Computed values

[r²SCAN+rVV10] Cu2TeCl2 in R3: net magnetic moment μ = 0.00 Bohr magnetons per atom
[optB88-vdW] SbTeSe4 in P2/m: net magnetic moment μ = 0.00 Bohr magnetons per atom
[DFT-r2SCAN] Li4Cu3Mn5O16 in C2/m (remark: the magnetic order is undecided): net magnetic moment μ = 0.36 Bohr magnetons per atom
[DFT-HSE06] W4Ba11O23 in P1: net magnetic moment μ = 0.00 Bohr magnetons per atom
[DFT-r2SCAN] Ba7Sr8TaO4(O2)14 in P1 (remark: the magnetic order is undecided): net magnetic moment μ = 0.02 Bohr magnetons per atom
[DFT-r2SCAN] Ti3Pd4 in I4/mmm: net magnetic moment μ = 0.00 Bohr magnetons per atom
[DFT-r2SCAN] Ni2CaSi3 in I4/mmm: net magnetic moment μ = 0.00 Bohr magnetons per atom
[r²SCAN+rVV10] Hg2SeS in P3121: net magnetic moment μ = 0.00 Bohr magnetons per atom
[DFT-r2SCAN] Ir6Bi4O19 in I23 (remark: the magnetic order is undecided): net magnetic moment μ = 0.06 Bohr magnetons per atom
[r²SCAN+U] Mo7Nb8SbO32 in Fmmm (remark: the magnetic order is undecided): net magnetic moment μ = 0.06 Bohr magnetons per atom
[r²SCAN+rVV10] BiNiHf in Pmma: net magnetic moment μ = 0.00 Bohr magnetons per atom
[DFT-r2SCAN] Pd4Au3Ga in I4/mmm: net magnetic moment μ = 0.00 Bohr magnetons per atom
[DFT-r2SCAN] ScCo2Ge in Fm-3m: net magnetic moment μ = 0.00 Bohr magnetons per atom
[DFT-HSE06] SnBa3O5 in I4/mcm: net magnetic moment μ = 0.00 Bohr magnetons per atom
[DFT-HSE06] ZnCdHg2S4 in I-42m: net magnetic moment μ = 0.00 Bohr magnetons per atom
[DFT-r2SCAN] CrMoP2 in Pmn21: net magnetic moment μ = 0.00 Bohr magnetons per atom
[DFT-r2SCAN] Co16ReTi7Ge8 in Fm-3m: net magnetic moment μ = 0.59 Bohr magnetons per atom
[DFT-r2SCAN] VAl24Y7O48 in P1 (remark: the magnetic order is undecided): net magnetic moment μ = 0.03 Bohr magnetons per atom
[DFT-r2SCAN] GaNaK2P2 in Ibam: net magnetic moment μ = 0.00 Bohr magnetons per atom
[DFT-r2SCAN] NiCO3 in R-3c: net magnetic moment μ = 0.00 Bohr magnetons per atom
[DFT-r2SCAN] GaNi2Gd in Pmma (remark: the magnetic order is undecided): net magnetic moment μ = 0.00 Bohr magnetons per atom
[DFT-r2SCAN] Ca2SbH in P4/nmm: net magnetic moment μ = 0.00 Bohr magnetons per atom
[DFT-r2SCAN] YPr15I16O80 in C2 (remark: 4f moments left out): net magnetic moment μ = 0.00 Bohr magnetons per atom
[DFT-r2SCAN] NbSb3O7 in C2221: net magnetic moment μ = 0.00 Bohr magnetons per atom
[r²SCAN+rVV10] PaRbO3 in Pm-3m: net magnetic moment μ = 0.00 Bohr magnetons per atom
[DFT-r2SCAN] LaYS3 (lanthanum yttrium sulfide) in P21/m: net magnetic moment μ = 0.00 Bohr magnetons per atom
[PBE0] Ti8Ca3SrF40 in Cm: net magnetic moment μ = 0.00 Bohr magnetons per atom
[r²SCAN+rVV10] GaAg2Se3 in Cc: net magnetic moment μ = 0.00 Bohr magnetons per atom
[DFT-r2SCAN] Cu2CdO3 in Pmmn: net magnetic moment μ = 0.00 Bohr magnetons per atom
[DFT-r2SCAN] Ga2TaTi3N2 in P3m1: net magnetic moment μ = 0.00 Bohr magnetons per atom
[DFT-r2SCAN] ordered Cd0.5Zn0.5Te in I-42d: net magnetic moment μ = 0.00 Bohr magnetons per atom
[DFT-r2SCAN] LaKSiS4 in P21: net magnetic moment μ = 0.00 Bohr magnetons per atom